Crystal & Symmetry & System & Method & Remark & Result \\
\hline
rhombohedral zinc lead fluoride ZnPbF$_6$ & #148 & +3% uniaxial strain along [1-100], other dimensions held & DFT (r2SCAN) & without LO-TO splitting & top zone-centre optical mode 544 cm^-1 \\
trigonal GePb$_3$Sn$_2$ & #156 & - & PET-OMat-S (machine-learned potential) & - & V/N 38 Å³/atom \\
trigonal GeS$_2$ & #152 & - & PET-MAD-S 1.6 (machine-learned potential) & without LO-TO splitting & top zone-centre optical mode 411 cm^-1 \\
orthorhombic cobalt silicide CoSi & #71 & - & vdW-DF3-opt1 & - & density of states within about 0.2 eV of the Fermi energy 0.548 states/eV per atom; mean carrier speed at the Fermi energy 2.980 10⁵ m/s \\
orthorhombic Zr$_5$VNb$_6$ intermetallic & #44 & - & DFT-PBEsol & - & density of states within about 0.4 eV of the Fermi energy 1.493 states/eV per atom; E$_{mix}$ (ref. VNb and ZrNb, both Fd$\bar{3}$m) 11.2 meV per atom \\
monoclinic CuP$_3$Si$_2$ & #8 & - & TM & - & V/N 18 Å³/atom \\
β-BrHfN & #166 & - & rVV10 & - & ω$_{max}$(Γ) of the simulation cell 679.1 cm^-1 \\
orthorhombic TaIrRhZn intermetallic & #44 & - & AM05 & - & density of states within about 0.4 eV of the Fermi energy 0.306 states/eV per atom \\